First-principles data

Crystal, Method, Remark, Computed insulator gap [eV]
GaN with an a-Sr0.7Al0.3O1.15 overlayer, dielectric-dependent PBE0, a learned potential made the glass, 5.283